DFT results

K4Pu3ZrSe8 in R-3m; r2SCAN+rVV10; Zr-site Vzz -0.92 ×10²¹ V/m²; asymmetry parameter of the electric field gradient at Zr 0.00; Zr quadrupolar coupling constant CQ (absolute value) 3.91 MHz; highest ν_NQR(Zr) 1.17 MHz
MnRh5In4 in P4/mmm; r2SCAN; ρλ product along the least favorable axis 30.9 ×10⁻¹⁶ Ω m²; transport spin polarization Pt 22 %
KPaSe4 in Cmme; r2SCAN+rVV10; calculated smallest same-k valence-to-conduction gap with SOC 0.46 eV
C12H12Cl2CuN4O10 in P-1; HSE06; maximum absolute site-projected moment within Cu spheres 0.74 μB
Hf2TiRu in P4/mmm; r2SCAN (remark: metallic, and in good metals electrons carry most of the heat); Pugh's ratio B/G 2.06; longitudinal elastic wave velocity (vl) 4.47 km/s; transverse sound velocity 2.42 km/s; Debye velocity 2.70 km/s; θD 305 K; minimum lattice thermal conductivity κ_min 0.74 W/m·K
Nb2CuSi2 in C2/m; r2SCAN; E_form -0.52 eV per atom
CsRuTeO6 in Imma; r2SCAN shifted to the HSE06 gap; long-wavelength refractive index 2.37; ε∞ 5.64; optical constant n at 589 nm 2.77; long-wavelength birefringence 0.468; optical birefringence at 589 nm 0.938; direct absorption edge (α = 1 μm⁻¹) 2.25 eV
HfTeS in C2/m; r2SCAN+rVV10; optical dielectric constant (real part, 633 nm) 11; ε″(633 nm) 9.3
Y6FeGe2 in P-62m; r2SCAN; mean Bader effective charge QB of Y 1.30 e; mean Bader effective charge QB of Fe -3.02 e; mean Bader effective charge QB of Ge -2.38 e
SrAgGa2 in R-3m; r2SCAN; D(EF) 0.44 per eV per atom
Fe5Sb2 in Ibam; r2SCAN; E_form 0.09 eV per atom
Ba2SrGa2Al3 in P6_3/mmc; r2SCAN; ε″ (interband, 0.5 eV) 19; ε″ (interband, 0.75 eV) 24; ε″ (interband, 1 eV) 18; ε″ (interband, 1.25 eV) 20; ε″ (interband, 1.5 eV) 22; ε″ (interband, 2 eV) 19
TlAgZrTeSeS in P2_1/m; r2SCAN+rVV10; Tl-site Vzz -3.52 ×10²¹ V/m²; asymmetry parameter of the electric field gradient at Tl 0.80; Ag-site Vzz 0.43 ×10²¹ V/m²; asymmetry parameter of the electric field gradient at Ag 0.91; Zr-site Vzz 3.41 ×10²¹ V/m²; asymmetry parameter of the electric field gradient at Zr 0.93
Ti5Bi2As2 in Cmce; r2SCAN; Ti 3d projected DOS at the Fermi level (states/eV per Ti atom) 0.95; Bi 6s projected DOS at the Fermi level (states/eV per Bi atom) 0.009; Bi 6p projected DOS at the Fermi level (states/eV per Bi atom) 0.20; As 4s projected DOS at the Fermi level (states/eV per As atom) 0.010; As 4p projected DOS at the Fermi level (states/eV per As atom) 0.069
CaCu2Si2 in I4/mmm; r2SCAN; Cu quadrupolar coupling constant CQ (absolute value) 1.69 MHz; highest ν_NQR(Cu) 0.846 MHz; Si-site Vzz 0.87 ×10²¹ V/m²; asymmetry parameter of the electric field gradient at Si 0.00
LaAuSn2 in Immm; r2SCAN; ⟨ε2^inter⟩ (800–2500 nm) 39
BiCd3GaO6 in R3m; r2SCAN; in-plane electron effective mass m*ab 0.35 m_e; effective mass of electrons along the crystallographic c axis 0.42 m_e
TiFe6Ga in P4/mmm; r2SCAN; unscreened free-carrier plasma energy ħω_p 3.57 eV; lowest of the three principal unscreened plasma energies 3.10 eV; lowest plasmon frequency 17.46 eV; plasmonic quality factor −ε1/ε2 at 633 nm 0.14; αs (opaque sample) 39 %; visible light transmittance of a 10 nm film 20 %
Mg2MnWO6 in R3; r2SCAN+U; slope of Eg versus pressure -30.1 meV/GPa; calculated hydrostatic deformation potential of the gap (dE_g/dlnV) 4.43 eV; calculated derivative of the smallest direct gap with respect to ln V 4.51 eV; normalized volume derivative of the magnetic moment, (V/M)(dM/dV) 0.12; bulk modulus B 147 GPa
C15H14BrMnN2O3S in P-1; r2SCAN+rVV10 shifted to the HSE06 gap; long-wavelength refractive index 1.86; ε∞ 3.45; optical constant n at 589 nm 1.92; long-wavelength birefringence 0.109; optical birefringence at 589 nm 0.112; Abbe number Vd 20
CoInGaO4 in Imma; r2SCAN+U; largest magnetic moment from the spin density integrated over an atomic sphere 2.63 μB; energy of the most stable non-altermagnetic spin configuration with respect to the most stable altermagnetic one -6.2 meV per magnetic atom
Sr2UF8 in C2/m; r2SCAN+U; E_form -4.16 eV per atom
PdPt4Se8 in R-3m; r2SCAN; shortest Pt–Se distance 2.50 Å; shortest Pd–Se distance 2.69 Å
Sr2AgF8 in Immm; r2SCAN; Pugh's ratio B/G 2.11; longitudinal elastic wave velocity (vl) 4.47 km/s; transverse sound velocity 2.41 km/s; Debye velocity 2.69 km/s; θD 339 K; minimum lattice thermal conductivity κ_min 0.93 W/m·K